Computed values

gas-phase reaction [BeCl2]2 → 2 BeCl2 by ωB97M-V//PBE0-D3(BJ) (remark: not checked against measurements) → dissociation enthalpy at 298 K 103.2 kJ mol⁻¹, Gibbs energy change on reaction at 298 K and 1 bar 61 kJ mol⁻¹, Gibbs energy change on reaction at 500 K and 1 bar 32 kJ mol⁻¹, Gibbs energy change on reaction at 700 K and 1 bar 2 kJ mol⁻¹
pristine Ru(0001), C atom (bonded to 2 H, O and C) of intact adsorbed BuOH, coverage 0.99 per nm² by r2SCAN on r2SCAN+rVV10 geometries → ground-state q_Bader(C) 0.44 e, Bader charge on C in the core-hole state, including the charge of the hole -0.64 e, gain in QTAIM electron population of the adsorbate due to the core hole (exaggerates the charge transfer) 0.45
the gas-phase ion-pair formation e⁻ + InHCl2 → InCl2⁺ + H⁻ + e⁻ by B2GP-PLYP-D3(BJ)//ωB97X-D3(BJ) (remark: not checked against measurements) → thermochemical reaction threshold ΔE(0 K) 10.36 eV
α-N4Si3 in No. 159, interstitial As atom (As(i)) by DD-RSH-CAM → d_NN(As–Si) at q = -3 2.29 angstrom, d_NN(As–Si) at q = -5 2.34 angstrom
SiH2Br2* → SiHBr2* + H* on the Si-terminated (10-11) surface of hexagonal MoSi2 by optB88-vdW//rev-vdW-DF2 (remark: not checked against measurements; the surface itself rearranges) → reaction energy for separately adsorbed reactants and products -0.72 eV
one Zr atom on free-standing monolayer h-BN with a 21.8° tilt boundary of pentagons and heptagons, with B-B bonds by rev-vdW-DF2 on r2SCAN+rVV10 geometries (remark: not checked against measurements; assumes that the spin changes freely) → penetration barrier from above, relative to the landing site 2.60 eV, penetration barrier from below, relative to the landing site 3.20 eV
hydroxylated monoclinic ZrO2(-111), with 4.5 bridging OH per nm², tricarbonyl(trimethylenemethane)ruthenium adsorbed on a full inhibitor layer of trimethoxy(propyl)silane (bound by Si(nPr)(OMe)3 + H* → SiC5H13O2* + CH4O; 2.3 per nm²), 1.33 nm² cell by rev-vdW-DF2//r2SCAN+rVV10 (remark: not checked against measurements; includes a rearrangement of the surface) → adsorption energy for molecular (undissociated) adsorption, negative if favorable -0.39 eV
amorphous InGaZnO4 generated with a cooling rate of 270 K/ps, Ga atom (bonded to 4 O at 1.78 to 1.87 Å), defect-free, quenched sample 7 by DFT (r2SCAN) (remark: such values missed their lab check; a learned potential made the glass) → nuclear quadrupole coupling constant C_Q of ⁷¹Ga 17.2 MHz, EFG asymmetry parameter η 0.82
the gas-phase dissociative electron attachment e⁻ + Co(CO)2(NO)(N2) → Co(CO)2(N2)⁻ + NO by r2SCAN-D4//ωB97X-D3(BJ) (remark: not checked against measurements; the double hybrid and the other functionals disagree) → thermochemical reaction threshold ΔE(0 K) 0.42 eV
(0001)-oriented wurtzite Al0.67Sc0.33N between shorted (111)-oriented aluminum electrodes, 8 cation planes thick, ordered alloy with zigzag chains of the rarer cation, fcc Al strained to fit the film, abrupt single-domain model, with 1/3 F added for each outermost cation at its top interface, polarized toward the top interface by PBEsol on r2SCAN+rVV10 geometries (remark: not checked against measurements; an electrode reconstructed; an electrode reconstructed in the reference capacitor; includes any change in the interface's reconstruction) → energy change from the stoichiometric interface (relative to F2 at 0 K, uncorrected) -3.91 eV per F added
Mo(110) surface with a 1/2 ML (2×1) oxygen overlayer in threefold sites, O atom (bonded to H and C, and to 2 Mo of the surface) of intact adsorbed EtOH, coverage 0.89 per nm² by RPBE ΔSCF on r2SCAN+rVV10 geometries → O 1s binding energy (referenced to the Fermi level, calibrated to one measured line) 533.83 eV
amorphous In-Ga oxide (In:Ga = 2:1), In atom (neighbours O at 2.07, 2.10, 2.18, 2.24 and 2.26 Å; nearest metal Ga at 3.08 Å; 3.68 Å from the defect) at interstitial H (charge +1; as a hydroxyl; nearest metals Ga at 2.3 Å, Ga at 2.5 Å, In at 2.7 Å, In at 3.1 Å and In at 3.3 Å) by HSE06 on r2SCAN geometries (remark: such values missed their lab check, which had only other elements; a learned potential made the glass; includes a lasting rearrangement of the glass) → ¹¹⁵In nuclear quadrupole coupling constant (C_Q) 181 MHz, EFG asymmetry parameter η 0.36
clean W(110) surface versus an a-SiO2 surface with 4.1 OH groups per nm², initial uptake of RuO4 with no inhibitor, precursor at 10 Pa by transition-state theory on rev-vdW-DF2//r2SCAN+rVV10 (no better than guessing on published processes) (remark: this method missed its lab check on sticking probabilities; first steps on ideal surfaces, not a film's selectivity; one patch of a glass that a learned potential made; the limits are for a further step that takes 1 s or no time; the slab has a lower form; this approach missed its lab check on selectivity; uptake on W(110) may be too high) → lower bound on the uptake rate on W(110) relative to that on SiO2 at 150 °C, as log10 12.2, lower bound on the uptake rate on W(110) relative to that on SiO2 at 250 °C, as log10 10.7, lower bound on the uptake rate on W(110) relative to that on SiO2 at 350 °C, as log10 9.6, upper limit of the common logarithm of the uptake rate on W(110) divided by that on SiO2, 150 °C 24.7, upper limit of the common logarithm of the uptake rate on W(110) divided by that on SiO2, 250 °C 23.1, upper limit of the common logarithm of the uptake rate on W(110) divided by that on SiO2, 350 °C 21.9
N-doped 4H-SiC (P6₃mc, 0.781% of C sites substituted, 3.8×10²⁰ cm⁻³), periodic array of neutral dopants, site beside 4 Si (hexagonal), at the undoped r2SCAN lattice, site symmetry 3m, no spin-orbit coupling by TASK on r2SCAN geometries (remark: the same calculation in HSE06 missed its lab check; another form is close in energy, and other methods may prefer it) → optical mass for the same number of electrons added to the frozen bands of the undoped host 0.391 m_e, bare plasma energy for the same number of electrons in the rigid bands of the undoped host 1.15 eV
polar orthorhombic (Pca21) Hf0.5Zr0.5O2 with Ta on 3.12% of the cation sites and N on 1.56% of the anion sites, stress-free, one quasi-random Zr16Hf15TaO63N cell, uniform polarization reversal through the tetragonal structure by HSE06 on r2SCAN+rVV10 geometries (remark: not checked against measurements) → energy barrier for polarization reversal 57.9 meV per formula unit
hydroxylated α-cristobalite SiO2(101) (single silanols, 4.9 OH/nm²), band of the twist of CH2 bonded to C and Si (mixed with the rock of CH3 bonded to C; the higher in wavenumber of 2 such; one mode per cell) at the reacting site after the step O-H* + Si(nPr)(OMe)3 → O-Si(nPr)(OMe)2* + MeOH, 1.6 nm² cell by r2SCAN+rVV10 (remark: the product may have lower forms) → assigned motion's contribution to the vibrational band 42 %